When In3GaP4 (0 1 0) [Cm] (8.1 Å thin film) is calculated with r²SCAN, the electron affinity χ is 3.67 eV.
We ran LDA on CaZrO3 [P3m1] and found that its a-axis length is 3.526 angstrom, its c lattice constant is 5.599 angstrom, its theoretical density is 4.940 g cm⁻³, its avg. NN distance rNN is 2.123 angstrom and its minimum interatomic distance is 1.981 angstrom. Experimentally, CaZrO3 (perovskite type, Pnma) has a density of 4.621 g/cm³ (X-ray cell volume).
We ran GGA-PBEsol on Co3Pd (1 0 0) [Imm2] (6.4 Å thin film) and found that its electronic DOS in a window of about ±0.2 eV centered on the Fermi energy is 1.257 states/eV per atom, its spin polarization around the Fermi energy is -74.50 % and its highest spin magnetic moment among all atomic sites is 2.018 μB.
When BaIr2P2 [I4/mmm] is calculated with LDA, the electronic DOS in a window of about ±0.4 eV centered on the Fermi energy is 0.460 states/eV per atom.